First-principles data

formula	symmetry	method	one-dimensional r.m.s. amplitude of vibration of silver atoms at 0 K [Å]	one-dimensional r.m.s. amplitude of vibration of nickel atoms at 0 K [Å]	one-dimensional r.m.s. amplitude of vibration of fluorine atoms at 0 K [Å]
AgNiF3	Pnma	r2SCAN+U	0.047	0.040	0.066